DFT results

crystal	space group	functional	average nearest-neighbor distance at the 12-coordinate Pt site [Å]
PtCu2Ir2	C2/m	r²SCAN	2.677
Pt2Cu	C2/c	r²SCAN	2.720